Calculated properties

gaseous CoOI, name: iodooxocobalt by binary-encounter-Bethe (BEB) theory on G0W0 levels//ωB97X-D3(BJ) (remark: not checked against measurements) → electron-impact ionization rate coefficient (Maxwellian electrons, kT = 2 eV) 3.9e-16 m³/s, electron-impact ionization rate coefficient (Maxwellian electrons, kT = 3 eV) 2.9e-15 m³/s, electron-impact ionization rate coefficient (Maxwellian electrons, kT = 5 eV) 1.7e-14 m³/s, electron-impact ionization rate coefficient (Maxwellian electrons, kT = 10 eV) 7.9e-14 m³/s
gaseous Zr(OMe)4(OH2), name: aquatetramethoxozirconium by binary-encounter-Bethe (BEB) theory on G0W0 levels//ωB97X-D3(BJ) (remark: not checked against measurements) → electron-impact ionization rate coefficient (Maxwellian electrons, kT = 2 eV) 6e-16 m³/s, electron-impact ionization rate coefficient (Maxwellian electrons, kT = 3 eV) 5e-15 m³/s, electron-impact ionization rate coefficient (Maxwellian electrons, kT = 5 eV) 3.3e-14 m³/s, electron-impact ionization rate coefficient (Maxwellian electrons, kT = 10 eV) 1.8e-13 m³/s
gaseous Mo(CNMe), name: (methyl isocyanide)molybdenum by binary-encounter-Bethe (BEB) theory on G0W0 levels//ωB97X-D3(BJ) (remark: not checked against measurements; a ground state's spin is unsure) → electron-impact ionization rate coefficient (Maxwellian electrons, kT = 2 eV) 2e-15 m³/s, electron-impact ionization rate coefficient (Maxwellian electrons, kT = 3 eV) 9.5e-15 m³/s, electron-impact ionization rate coefficient (Maxwellian electrons, kT = 5 eV) 3.9e-14 m³/s, electron-impact ionization rate coefficient (Maxwellian electrons, kT = 10 eV) 1.4e-13 m³/s
gaseous Pt(C2Me2)(CO)2, name: (2-butyne)dicarbonylplatinum by binary-encounter-Bethe (BEB) theory on Hartree-Fock orbitals with an ωB97M-V threshold (remark: not checked against measurements) → electron-impact ionization rate coefficient (Maxwellian electrons, kT = 2 eV) 6.1e-16 m³/s, electron-impact ionization rate coefficient (Maxwellian electrons, kT = 3 eV) 4.3e-15 m³/s, electron-impact ionization rate coefficient (Maxwellian electrons, kT = 5 eV) 2.6e-14 m³/s, electron-impact ionization rate coefficient (Maxwellian electrons, kT = 10 eV) 1.3e-13 m³/s
gaseous MoO(OH), name: hydroxooxomolybdenum by binary-encounter-Bethe (BEB) theory on G0W0 levels//ωB97X-D3(BJ) (remark: not checked against measurements) → electron-impact ionization rate coefficient (Maxwellian electrons, kT = 2 eV) 4e-16 m³/s, electron-impact ionization rate coefficient (Maxwellian electrons, kT = 3 eV) 2.6e-15 m³/s, electron-impact ionization rate coefficient (Maxwellian electrons, kT = 5 eV) 1.4e-14 m³/s, electron-impact ionization rate coefficient (Maxwellian electrons, kT = 10 eV) 6.7e-14 m³/s
gaseous In(OMe)2, name: dimethoxoindium by binary-encounter-Bethe (BEB) theory on G0W0 levels//ωB97X-D3(BJ) (remark: not checked against measurements) → electron-impact ionization rate coefficient (Maxwellian electrons, kT = 2 eV) 4.6e-16 m³/s, electron-impact ionization rate coefficient (Maxwellian electrons, kT = 3 eV) 3.3e-15 m³/s, electron-impact ionization rate coefficient (Maxwellian electrons, kT = 5 eV) 2e-14 m³/s, electron-impact ionization rate coefficient (Maxwellian electrons, kT = 10 eV) 9.8e-14 m³/s
gaseous ReI2, name: rhenium diiodide by binary-encounter-Bethe (BEB) theory on G0W0 levels//ωB97X-D3(BJ) (remark: not checked against measurements) → electron-impact ionization rate coefficient (Maxwellian electrons, kT = 2 eV) 1e-15 m³/s, electron-impact ionization rate coefficient (Maxwellian electrons, kT = 3 eV) 7.1e-15 m³/s, electron-impact ionization rate coefficient (Maxwellian electrons, kT = 5 eV) 3.8e-14 m³/s, electron-impact ionization rate coefficient (Maxwellian electrons, kT = 10 eV) 1.6e-13 m³/s
gaseous IrH2, name: iridium dihydride by binary-encounter-Bethe (BEB) theory on G0W0 levels//ωB97X-D3(BJ) (remark: not checked against measurements) → electron-impact ionization rate coefficient (Maxwellian electrons, kT = 2 eV) 6.1e-16 m³/s, electron-impact ionization rate coefficient (Maxwellian electrons, kT = 3 eV) 3.8e-15 m³/s, electron-impact ionization rate coefficient (Maxwellian electrons, kT = 5 eV) 1.9e-14 m³/s, electron-impact ionization rate coefficient (Maxwellian electrons, kT = 10 eV) 8e-14 m³/s
gaseous HBr, name: hydrogen bromide by binary-encounter-Bethe (BEB) theory on G0W0 levels//ωB97X-D3(BJ) (remark: not checked against measurements) → electron-impact ionization rate coefficient (Maxwellian electrons, kT = 2 eV) 1.1e-16 m³/s, electron-impact ionization rate coefficient (Maxwellian electrons, kT = 3 eV) 1e-15 m³/s, electron-impact ionization rate coefficient (Maxwellian electrons, kT = 5 eV) 7.1e-15 m³/s, electron-impact ionization rate coefficient (Maxwellian electrons, kT = 10 eV) 3.6e-14 m³/s
gaseous PtI4, name: platinum tetraiodide by binary-encounter-Bethe (BEB) theory on G0W0 levels//ωB97X-D3(BJ) (remark: not checked against measurements) → electron-impact ionization rate coefficient (Maxwellian electrons, kT = 2 eV) 1.9e-15 m³/s, electron-impact ionization rate coefficient (Maxwellian electrons, kT = 3 eV) 1.2e-14 m³/s, electron-impact ionization rate coefficient (Maxwellian electrons, kT = 5 eV) 6.5e-14 m³/s, electron-impact ionization rate coefficient (Maxwellian electrons, kT = 10 eV) 2.7e-13 m³/s
gaseous SnCl(NMe2)2, name: chlorobis(dimethylamido)tin by binary-encounter-Bethe (BEB) theory on G0W0 levels//ωB97X-D3(BJ) (remark: not checked against measurements) → electron-impact ionization rate coefficient (Maxwellian electrons, kT = 2 eV) 1e-15 m³/s, electron-impact ionization rate coefficient (Maxwellian electrons, kT = 3 eV) 6.9e-15 m³/s, electron-impact ionization rate coefficient (Maxwellian electrons, kT = 5 eV) 3.9e-14 m³/s, electron-impact ionization rate coefficient (Maxwellian electrons, kT = 10 eV) 1.9e-13 m³/s
gaseous Mo(PH3), name: (phosphine)molybdenum by binary-encounter-Bethe (BEB) theory on G0W0 levels//ωB97X-D3(BJ) (remark: not checked against measurements; a species has a lower, rearranged form) → electron-impact ionization rate coefficient (Maxwellian electrons, kT = 2 eV) 3.1e-15 m³/s, electron-impact ionization rate coefficient (Maxwellian electrons, kT = 3 eV) 1.2e-14 m³/s, electron-impact ionization rate coefficient (Maxwellian electrons, kT = 5 eV) 4.4e-14 m³/s, electron-impact ionization rate coefficient (Maxwellian electrons, kT = 10 eV) 1.4e-13 m³/s
gaseous GeHF2, name: difluorogermyl radical by binary-encounter-Bethe (BEB) theory on G0W0 levels//ωB97X-D3(BJ) (remark: not checked against measurements) → electron-impact ionization rate coefficient (Maxwellian electrons, kT = 2 eV) 6.2e-17 m³/s, electron-impact ionization rate coefficient (Maxwellian electrons, kT = 3 eV) 6.1e-16 m³/s, electron-impact ionization rate coefficient (Maxwellian electrons, kT = 5 eV) 4.9e-15 m³/s, electron-impact ionization rate coefficient (Maxwellian electrons, kT = 10 eV) 3.1e-14 m³/s
gaseous CuCl2, name: copper dichloride by binary-encounter-Bethe (BEB) theory on Hartree-Fock orbitals with an ωB97M-V threshold (remark: not checked against measurements) → electron-impact ionization rate coefficient (Maxwellian electrons, kT = 2 eV) 1.4e-16 m³/s, electron-impact ionization rate coefficient (Maxwellian electrons, kT = 3 eV) 1.4e-15 m³/s
gaseous CH2OH, name: hydroxymethyl radical by binary-encounter-Bethe (BEB) theory on G0W0 levels//ωB97X-D3(BJ) (remark: not checked against measurements) → electron-impact ionization rate coefficient (Maxwellian electrons, kT = 2 eV) 1.9e-16 m³/s, electron-impact ionization rate coefficient (Maxwellian electrons, kT = 3 eV) 1.1e-15 m³/s, electron-impact ionization rate coefficient (Maxwellian electrons, kT = 5 eV) 6.3e-15 m³/s, electron-impact ionization rate coefficient (Maxwellian electrons, kT = 10 eV) 3.2e-14 m³/s
gaseous PH2(SMe), name: (methanethiolato)phosphine by binary-encounter-Bethe (BEB) theory on G0W0 levels//ωB97X-D3(BJ) (remark: not checked against measurements) → electron-impact ionization rate coefficient (Maxwellian electrons, kT = 2 eV) 4.5e-16 m³/s, electron-impact ionization rate coefficient (Maxwellian electrons, kT = 3 eV) 3.3e-15 m³/s, electron-impact ionization rate coefficient (Maxwellian electrons, kT = 5 eV) 2e-14 m³/s, electron-impact ionization rate coefficient (Maxwellian electrons, kT = 10 eV) 9.3e-14 m³/s
gaseous Ti(C5Me5)(OMe)3, name: trimethoxo(pentamethylcyclopentadienyl)titanium by binary-encounter-Bethe (BEB) theory on G0W0 levels//ωB97X-D3(BJ) (remark: not checked against measurements) → electron-impact ionization rate coefficient (Maxwellian electrons, kT = 2 eV) 1.5e-15 m³/s, electron-impact ionization rate coefficient (Maxwellian electrons, kT = 3 eV) 1.1e-14 m³/s, electron-impact ionization rate coefficient (Maxwellian electrons, kT = 5 eV) 6.4e-14 m³/s, electron-impact ionization rate coefficient (Maxwellian electrons, kT = 10 eV) 3.2e-13 m³/s
gaseous V(tBu)Cl3, name: (tert-butyl)trichlorovanadium by binary-encounter-Bethe (BEB) theory on Hartree-Fock orbitals with an ωB97M-V threshold (remark: not checked against measurements) → electron-impact ionization rate coefficient (Maxwellian electrons, kT = 2 eV) 3.6e-16 m³/s, electron-impact ionization rate coefficient (Maxwellian electrons, kT = 3 eV) 3.3e-15 m³/s, electron-impact ionization rate coefficient (Maxwellian electrons, kT = 5 eV) 2.4e-14 m³/s, electron-impact ionization rate coefficient (Maxwellian electrons, kT = 10 eV) 1.4e-13 m³/s
gaseous SiHMeCl2, name: dichloro(methyl)silane by binary-encounter-Bethe (BEB) theory on G0W0 levels//ωB97X-D3(BJ) (remark: not checked against measurements) → electron-impact ionization rate coefficient (Maxwellian electrons, kT = 2 eV) 1.9e-16 m³/s, electron-impact ionization rate coefficient (Maxwellian electrons, kT = 3 eV) 2.1e-15 m³/s, electron-impact ionization rate coefficient (Maxwellian electrons, kT = 5 eV) 1.6e-14 m³/s, electron-impact ionization rate coefficient (Maxwellian electrons, kT = 10 eV) 9e-14 m³/s
gaseous NiCpF, name: (cyclopentadienyl)fluoronickel by binary-encounter-Bethe (BEB) theory on G0W0 levels//ωB97X-D3(BJ) (remark: not checked against measurements) → electron-impact ionization rate coefficient (Maxwellian electrons, kT = 2 eV) 3.3e-16 m³/s, electron-impact ionization rate coefficient (Maxwellian electrons, kT = 3 eV) 2.6e-15 m³/s, electron-impact ionization rate coefficient (Maxwellian electrons, kT = 5 eV) 1.7e-14 m³/s, electron-impact ionization rate coefficient (Maxwellian electrons, kT = 10 eV) 9.4e-14 m³/s
gaseous Sn(OMe)4, name: tetramethoxotin by binary-encounter-Bethe (BEB) theory on Hartree-Fock orbitals with an ωB97M-V threshold (remark: not checked against measurements) → electron-impact ionization rate coefficient (Maxwellian electrons, kT = 2 eV) 3.7e-16 m³/s
gaseous GeMe(NH2)2, name: diamido(methyl)germanium by binary-encounter-Bethe (BEB) theory on G0W0 levels//ωB97X-D3(BJ) (remark: not checked against measurements) → electron-impact ionization rate coefficient (Maxwellian electrons, kT = 2 eV) 6.8e-16 m³/s, electron-impact ionization rate coefficient (Maxwellian electrons, kT = 3 eV) 4.1e-15 m³/s, electron-impact ionization rate coefficient (Maxwellian electrons, kT = 5 eV) 2.2e-14 m³/s, electron-impact ionization rate coefficient (Maxwellian electrons, kT = 10 eV) 9.9e-14 m³/s
gaseous TiCl4(NCMe), name: (acetonitrile)tetrachlorotitanium by binary-encounter-Bethe (BEB) theory on G0W0 levels//ωB97X-D3(BJ) (remark: not checked against measurements) → electron-impact ionization rate coefficient (Maxwellian electrons, kT = 2 eV) 5e-16 m³/s, electron-impact ionization rate coefficient (Maxwellian electrons, kT = 3 eV) 4.7e-15 m³/s, electron-impact ionization rate coefficient (Maxwellian electrons, kT = 5 eV) 3.2e-14 m³/s, electron-impact ionization rate coefficient (Maxwellian electrons, kT = 10 eV) 1.7e-13 m³/s
gaseous SbCl3(OMe2), name: trichloro(dimethyl ether)antimony by binary-encounter-Bethe (BEB) theory on Hartree-Fock orbitals with an ωB97M-V threshold (remark: not checked against measurements) → electron-impact ionization rate coefficient (Maxwellian electrons, kT = 2 eV) 3.5e-16 m³/s, electron-impact ionization rate coefficient (Maxwellian electrons, kT = 3 eV) 3.3e-15 m³/s, electron-impact ionization rate coefficient (Maxwellian electrons, kT = 5 eV) 2.4e-14 m³/s, electron-impact ionization rate coefficient (Maxwellian electrons, kT = 10 eV) 1.3e-13 m³/s